Compound, System, Theory, Number of tail bonds in the gauche conformation [per cell], ⟨N_bonds⟩ (molecule–surface) [per molecule], Average O–Hf bond length (molecule–surface) [Å]
bare monoclinic HfO2(-111), "ordered monolayer of the carboxylic acid C12H24O3 (R-COOH → RCOO* + H*, R = 11-hydroxyundecyl, H* on a surface anion), 4.58 molecules per nm², 2 per cell", rev-vdW-DF2, 0, 1.5, 2.18